Crystal  Symmetry  Case  Functional  Remark  E_f [eV]  observed
TaTeF₂  P4/mmm  neutral missing Ta atom (VTa), relative to the pure elements, supercell of 32 atoms  PET-MAD-S 1.6 (machine-learned potential)  -  -1.36  -
magnesium antimonate  P4₂/mnm  neutral native O interstitial (Oᵢ), relative to the pure elements, supercell of 36 atoms  revTPSS  doubtful: it includes the strain energy of another functional's geometry  2.43  -
bcc lithium metal  -  neutral vacancy (VLi), relative to the pure elements, supercell of 32 atoms  PBE  -  0.45  Li (Im-3m): vacancy formation energy = 0.48 eV (high end of differing experimental values)
InAl₂Sb₃  I-4m2  neutral Sb antisite on the Al site (SbAl), relative to the pure elements, supercell of 30 atoms  r2SCAN  doubtful  1.79  -
magnesium fluoride  Imma  neutral native F interstitial (Fᵢ), F-rich limit, 24-atom supercell  PBE  -  0.22  -
Hf₃Si₃N₈  R3  neutral missing Si atom (VSi), relative to the pure elements, supercell of 28 atoms  PBE  doubtful: it includes the strain energy of another functional's geometry  6.52  -
Hf3TaSe7Te  P3m1  neutral Se vacancy (site 1 of 7), 36-atom cell, from the pure elements  PBE+D3(BJ)  -  3.69  -
Cu₂ZnHfS₄  I-4  neutral Zn antisite on the Hf site (ZnHf), relative to the pure elements, supercell of 32 atoms  LDA  doubtful: it includes the strain energy of another functional's geometry  3.32  -
InAlSb2  P-4m2  neutral Al-on-Sb antisite, 32-atom cell, from the pure elements  PBEsol  -  2.08  -
In₂Ga₂SSe₃  P3m1  neutral missing Se atom (VSe) (site 1 of 3), biaxial ε∥ = +1%, (0001) plane in the ordered lattice's basis, cell size 32 atoms, μi at pure-element values  LDA  doubtful: it includes the strain energy of another functional's geometry  2.17  -
B4 magnesium sulphide  -  neutral O interstitial (Oᵢ), (0001) biaxial strain ε = +1.6%, 36-atom cell, S-rich limit  r2SCAN  doubtful: it includes the strain energy of another functional's geometry  -0.71  -
MgCdSn₂O₆  R3  neutral Mg antisite on the Sn site (MgSn) (site 1 of 2), relative to the pure elements, supercell of 40 atoms  MACE-MPA-0 (machine-learned potential)  -  0.86  -
Bi₂GeO₅  Cmc2₁  neutral missing O atom (VO) (1-fold site), relative to the pure elements, supercell of 32 atoms  r2SCAN  -  3.13  -
Li₄Au₂GaAs  R3m  neutral Au antisite on the Li site (AuLi) (next to 3 As, 4 Au, 3 Ga and 4 Li), relative to the pure elements, supercell of 32 atoms  PBEsol  -  0.86  -
HfSiC₂  R3m  neutral Si antisite on the Hf site (SiHf), relative to the pure elements, supercell of 28 atoms  PBEsol  -  0.03  -
copper gallium disulfide  P4/mmm  neutral Cu antisite on the S site (CuS) (next to 2 Cu and 4 Ga), relative to the pure elements, supercell of 32 atoms  PBEsol  -  2.12  -
zinc-blende aluminium phosphide  F-43m  neutral missing P atom (VP), P-rich limit, 54-atom supercell  PBEsol  -  4.16  -
Nb₂CN  Pmm2  neutral missing Nb atom (VNb) (next to 4 C and 2 N), relative to the pure elements, supercell of 32 atoms  r2SCAN  -  4.39  -
In2Ge2O7  Fd-3m  neutral In vacancy, 44-atom cell, from the pure elements  LDA  -  8.60  -
Sn₄GeSi₇  Pm  neutral H interstitial (Hᵢ), relative to the pure elements, supercell of 24 atoms  PBEsol  -  1.03  -
monoclinic hafnia  P2₁/c  neutral missing Hf atom (VHf), O-rich limit, 24-atom supercell  RPBE  doubtful: it includes the strain energy of another functional's geometry  5.56  -
NbWS3Se  P3m1  neutral O interstitial, 24-atom cell, from the pure elements  PBE+D3(BJ)  -  -0.30  -
tin(II) telluride  R-3m  neutral missing Sn atom (VSn), (0001) biaxial strain ε = +0.75%, 32-atom cell, Te-rich limit  LDA  -  0.56  -
ilmenite-type ZnTiO3  R-3  neutral O vacancy, 40-atom cell, from the pure elements  AM05  doubtful: it includes the strain energy of another functional's geometry  5.14  -